Calculated properties

* elementary step H₂* → 2H* on Mo(110) in the presence of 4.5 N(CH₃)₂* per nm², surface cell area 1.12 nm²: harmonic transition-state theory on RPBE//rev-vdW-DF2 (remark: the layer rearranges into a higher form than its reference, and a lower one may exist; no saddle, as the path falls straight to the products) log10 of the backward rate constant in s⁻¹ (300 °C, per site at unit coverages) 2.4, log10 of the reaction probability per collision from the gas (300 °C, if the layer doesn't block it) -3.9
* H scission step BHOC(CF₃)(CHC(CF₃)(O))* → BOC(CF₃)(CHC(CF₃)(O))* + H* on the (111) facet of Rh: harmonic transition-state theory on r2SCAN+rVV10//rev-vdW-DF2 (remark: the same calculation in rev-vdW-DF2 missed its lab check on barriers; the slab's lower magnetic state isn't used) log10 of the backward rate constant in s⁻¹ (300 °C, per site at unit coverages) 12.0
* the reaction Ru(PF3)* → Ru* + PF3* on Ru(0001) precovered with 5.9 P per nm², 1.02 nm² cell: harmonic transition-state theory on optB88-vdW//rev-vdW-DF2 (remark: the same calculation in rev-vdW-DF2 missed its lab check on clean surfaces' barriers; the surface itself rearranges; an adsorbed state may be short-lived; the barrier may be too low, as DFT didn't follow the whole path) log10 of the backward rate constant in s⁻¹ (300 °C, per site at unit coverages) 4.9
* SiBrN(CH₃)₂* → N(CH₃)₂* + SiBr* on Si-terminated C54-TiSi₂(111): harmonic transition-state theory on rev-vdW-DF2 (remark: this method missed its lab check on barriers; a lower minimum than the products' lies just after the saddle) log10 of the backward rate constant in s⁻¹ (300 °C, per site at unit coverages) 9.1
* dissociation of adsorbed CHCC into adsorbed CH and C2 on the Si-terminated TaSi₂(101̄2) surface: harmonic transition-state theory on RPBE//rev-vdW-DF2 log10 of the backward rate constant in s⁻¹ (300 °C, per site at unit coverages) 3.4
* H atom transfer from adsorbed C₂H₂ to the Al-terminated θ-CuAl₂(001) surface, leaving CHC*: harmonic transition-state theory on optB88-vdW//rev-vdW-DF2 (remark: the same calculation in rev-vdW-DF2 missed its lab check on barriers; the surface itself rearranges) log10 of the backward rate constant in s⁻¹ (300 °C, per site at unit coverages) 7.0
* reaction NbH3Cp2* → NbH3(Cp)* + (Cp)* on Si-terminated NbSi2(10-12): harmonic transition-state theory on optB88-vdW//rev-vdW-DF2 (remark: the same calculation in rev-vdW-DF2 missed its lab check on barriers; the surface itself rearranges) log10 of the backward rate constant in s⁻¹ (300 °C, per site at unit coverages) -2.8
* the reaction H2* → 2 H* on Si-terminated tetragonal MoSi2(112) precovered with 9.7 H per nm², 1.24 nm² cell: harmonic transition-state theory on RPBE//rev-vdW-DF2 (remark: the surface itself rearranges; the barrier may be too high, as the path starts above the reactants' lowest state; the layer rearranges into a higher form than its reference, and a lower one may exist; DFT didn't follow the whole path) log10 of the backward rate constant in s⁻¹ (300 °C, per site at unit coverages) 2.1
* elementary step AlH(CH₃)₂Cl* → Al(CH₃)₂Cl* + H* at the Al/Rh-terminated (110) surface of RhAl: harmonic transition-state theory on rev-vdW-DF2 (remark: this method missed its lab check on barriers) log10 of the backward rate constant in s⁻¹ (300 °C, per site at unit coverages) 12.9
* reaction Ti(C₂H₅)F₃* + H* → TiF₃* + C₂H₆* on Al-terminated γ-TiAl(110): harmonic transition-state theory on RPBE//rev-vdW-DF2 (remark: may include the slab's own magnetism; a much lower path may exist) log10 of the backward rate constant in s⁻¹ (300 °C, per site at unit coverages) 2.9
* Mo(NH₃)Cl* → MoCl* + NH₃* on the Mo/N-terminated β-Mo₂N(001) surface: harmonic transition-state theory on rev-vdW-DF2 (remark: this method missed its lab check on barriers; the program warned about an electronic state) log10 of the backward rate constant in s⁻¹ (300 °C, per site at unit coverages) 4.7
* the reaction H2* + Cl* → HCl* + H* on Ir(111) precovered with 5.8 I per nm², 1.03 nm² cell: harmonic transition-state theory on optB88-vdW//rev-vdW-DF2 (remark: the same calculation in rev-vdW-DF2 missed its lab check on clean surfaces' barriers) log10 of the backward rate constant in s⁻¹ (300 °C, per site at unit coverages) 6.0
* dissociation of SiI₃N(C(CH₃)(NCH₃))(CH₃)* into Me-amd* and SiI₃* on Si-terminated CoSi₂(111), Me-amd: N,N'-dimethylacetamidinate: harmonic transition-state theory on RPBE//rev-vdW-DF2 (remark: only an estimate, as no saddle converged) log10 of the backward rate constant in s⁻¹ (300 °C, per site at unit coverages) -7.2, log10 of the reaction probability per collision from the gas (300 °C) -23.5
* reaction TiCp2* → Ti(Cp)* + (Cp)* on Al-terminated Al3Ti(110): harmonic transition-state theory on rev-vdW-DF2 (remark: this method missed its lab check on barriers) log10 of the backward rate constant in s⁻¹ (300 °C, per site at unit coverages) 6.8